Task: estimate the HSE12s result for Ir3Ru intermetallic (Pm-3m).
Answer: calculated energy gap 0.00 eV

Task: estimate the DFT (PBEsol) result for Mg2HgN2 (I4/mmm) (remark: without LO-TO splitting).
Answer: highest phonon wavenumber at q = 0 (without LO–TO splitting) 634 1/cm